Computed values

Crystal & Symmetry & System & Method & Remark & Result \\
\hline
ZnPt$_{5}$Co$_{4}$(110) surface & P4/mmm & 5.7 Å film & HSE & doubtful: the run may have ended in a false, metastable or unconverged electronic or spin state & work function 4.88 eV \\
MnP-type platinum silicide & - & point defect Cd$_\text{Si}$, 1 in 16 & HSE & - & density of states within about 0.4 eV of the Fermi level 0.187 states/eV per atom \\
Mn2PAs & Pmn21 & (010) surface, 10.6 Å film & LDA & - & net moment 1.04 μB per atom \\
Au$_{2}$Mg$_{4}$Ca & P4$_{2}$/mnm & point defect V$_\text{Mg}$[0], 28-atom cell, from the pure elements & rev-vdW-DF2 & doubtful: it includes the strain energy of another functional's geometry & defect formation energy 1.23 eV \\
Ag$_{2}$Pd$_{9}$Mn & P4/mmm & point defect Co$_\text{Pd}$ (site 1 of 4), 1 in 18 & PET-OMat-S (machine-learned potential) & - & substitution energy 0.43 eV \\
AlGa$_{2}$In$_{5}$N$_{8}$ & P3m1 & point defect Hg$_\text{In}$ (site 1 of 5), 1 in 20 & MS0 & - & calculated gap between filled and empty levels 0.000 eV \\
Sn$_{2}$NiAuPd(11$\bar{2}$0) surface & P3m1 & 8.7 Å film & LDA & doubtful & density of states within about 0.2 eV of the Fermi level 0.517 states/eV per atom \\
In$_{4}$PAs$_{3}$(11$\bar{2}$0) surface & R$\bar{3}$m & 4.0 Å film & r²SCAN & - & surface energy 0.47 J/m² \\
Ga$_{2}$SrB$_{2}$O$_{7}$ & Cmcm & point defect V$_\text{Ga}$[0], 48-atom cell & GGA-PBEsol & - & net spin moment of the cell 3 μB; largest spin moment on one atom 0.576 μB \\
CuNi$_{4}$Sc & F$\bar{4}$3m & point defect V$_\text{Sc}$[0], 24-atom cell, from the pure elements & r²SCAN & - & defect formation energy 4.97 eV \\
Sr2FeTaO6 & Fm-3m & neutral H interstitial, 30-atom cell, from the pure elements & MS0 & not the ground state; doubtful: it includes the strain energy of another functional's geometry & defect formation energy 3.37 eV \\
Au$_{2}$Ba$_{3}$Ge$_{4}$ & C2/m & - & TM & - & density of states within about 0.2 eV of the Fermi level 0.567 states/eV per atom \\
La$_{2}$Mg(100) surface & Cmcm & 5.7 Å film & HSE12s & - & density of states within about 0.2 eV of the Fermi level 1.227 states/eV per atom \\
Ga$_{3}$InAlP$_{5}$ & Cm & - & r²SCAN & - & volume 21.3 Å³ per atom \\
MgZn7SeTe7 & Pmm2 & - & HSE & - & shear modulus (Hill average) 23.03 GPa; Young's modulus (Hill average) 59.47 GPa; energy of mixing from Mg8SeTe7 and Zn8SeTe7 in the Pmm2 structure -7.878 meV/atom; Poisson's ratio (Hill average) 0.291; longitudinal speed of sound in a polycrystal 3.861 km/s; transverse speed of sound in a polycrystal 2.095 km/s \\
NbAgCs$_{2}$S$_{4}$(010) surface & Fddd & 7.0 Å film & HSE & - & ionization potential 5.18 eV \\
CrPd4 & - & (001) film, about 8 Å thick, with Ta for the outermost Cr & TM & - & density of states within about 0.2 eV of the Fermi level 0.810 states/eV per atom; spin polarisation near the Fermi level 4.92 %; largest spin moment on one atom 3.285 μB \\
BaSnF6(001) surface & Fm-3m & 4.5 Å film & HSE & - & calculated smallest direct gap 7.729 eV \\
ScNiCu & Cmcm & (100) surface, 7.9 Å film & GGA-PBEsol & - & surface energy 1.82 J/m² \\
palladium ditelluride (PdTe$_{2}$) & Pa$\bar{3}$ & point defect S$_\text{Te}$, 1 in 16 & HSE03 & - & calculated gap between filled and empty levels 0.000 eV \\
La2Cu6P3 & P-62m & (10-10) surface, 6.2 Å film & GGA-PBEsol & - & density of states within about 0.2 eV of the Fermi level 0.362 states/eV per atom \\
Co$_{5}$Mn$_{2}$ & C2/m & - & HSE & - & net moment 2.26 μB per atom \\
M-type lutetium tantalate & C2/c & point defect Cd$_\text{Ta}$, 25% Cd & GGA-PBEsol & - & net spin moment of the cell 3 μB; largest spin moment on one atom 0.580 μB \\
ZrS2Br2 & P-1 & sheet, 2 layers & HISS & - & calculated band gap 2.81 eV \\